| Compound | System | Functional | Mean distance to the nearest neighbour [Å] | Height between the outermost atoms [Å] | Lattice constant a [Å] | Lattice constant b [Å] | Mean distance from Se to its 3 nearest neighbours [Å] | Mean distance from S to its 3 nearest neighbours [Å] |
|---|---|---|---|---|---|---|---|---|
| HfSn₃Se₂S₆ | two-dimensional structure | PBEsol | 2.577 | 3.296 | 7.340 | 12.74 | 2.686 | 2.572 |